Simulation summary

We ran LDA on the (100) face of HfSi4C5 (I-4) (14.1 Å thick film) (remark: doubtful: it includes the strain energy of another functional's geometry) and found that its specific surface energy is 3.85 J m⁻². We ran PBEsol on a neutral Hf vacancy in Hf2CSn MAX phase (P63/mmc) (32-atom cell) (remark: doubtful) and found that its mean density of states in a window of roughly ±0.4 eV centred on EF is 0.303 states/eV per atom. When a neutral Ge-on-S antisite in a sheet of GeS (32-atom cell) is calculated with r2SCAN, the electron affinity (EA) is 4.30 eV. When a free-standing 2D crystal of Y2C2IBr is calculated with PBE, the average nearest-neighbor distance ⟨dNN⟩ is 2.221 Å, the height difference Δz between the highest and lowest atoms is 7.100 Å, the length of lattice vector a is 3.853 Å, the lattice constant b is 7.154 Å, the average nearest-neighbor distance around Br (CN = 3) is 2.953 Å and the average nearest-neighbor distance around I (CN = 3) is 3.150 Å. We ran PBEsol on the (010) face of GaAlN2 (Pmc2_1) (5.4 Å thick film) and found that its electron affinity (EA) is 3.55 eV. We ran r²SCAN+D3(BJ)-ATM on a free-standing 2D crystal of TaSnS4 (P2/m) (number of layers: 1) and found that its computed Eg is 0.00 eV. We ran PBE on the (010) face of NaBiS2 (Fdd2) (5.8 Å thick film) (remark: doubtful: it includes the strain energy of another functional's geometry) and found that its specific surface energy is 0.21 J m⁻². We ran r2SCAN on the (010) face of LiC (Immm) (21.7 Å thick film) and found that its computed Eg (direct) is 3.137 eV. We ran PBE+D3(BJ) on a free-standing 2D crystal of TaWMoS6 (Cm) (number of layers: 1) and found that its E_form is -0.93 eV per atom. When undoped InGaO3 (β-Ga2O3 type, C2/m) is measured, the band gap is 3.3 eV (approximate). When Zn substituting for In in InGaO3 (R32) (1 in 8) is calculated with LDA, the computed max. energy gap near EF is 1.519 eV and the computed occupied-unoccupied gap is 0.000 eV. We ran SevenNet-l3i5 (machine-learned potential) on SnSiGeO6 (P1) and found that its mean atomic volume is 15.2 A^3/atom. We ran LDA on a sheet of NbWSe4 (C2/m) (2 layers) and found that its mean density of states in a window of roughly ±0.2 eV centred on EF is 0.559 states/eV per atom.